DFT results

Within r2SCAN, Mn3CoAs2 (P-4m2) is found to have a quadrupole coupling size (As) of 25.0 MHz and a highest NQR line (As) of 12.7 MHz. Within r2SCAN, Ba3SrSb2O9 (P-3m1) is found to have a quadrupole coupling size (Sb) of 110 MHz and a highest NQR line (Sb) of 33.1 MHz. SrIrPdGa2 (P4/nmm) was studied in r2SCAN, where its quadrupole coupling size (Pd) equals 60.3 MHz and its highest NQR line (Pd) equals 18.1 MHz. MgPt2Cu (Cmmm) was studied in r2SCAN, where its quadrupole coupling size (Cu) equals 5.57 MHz and its highest NQR line (Cu) equals 2.79 MHz.